First-principles data

r²SCAN+rVV10 run on amorphous HfO2 with 6.7 OH per nm², reaction O-H* + Hf(NO3)4 → O-Hf(NO3)3* + HNO3 at a full inhibitor layer of bis(dimethylamino)dimethylsilane (bound by SiMe2(NMe2)2 + H* → SiC4H12N* + C2H7N; 1.7 per nm²), 1.19 nm² cell (remark: an unconfirmed saddle; one patch of a glass that a learned potential made) finished: reacting H-O distance at the transition state (shorter of two) = 0.99 Å, reacting H-O distance at the transition state (longer of two) = 2.33 Å, reacting Hf-O distance at the transition state (shortest of 3) = 2.12 Å, reacting Hf-O distance at the transition state (longest of 3) = 3.69 Å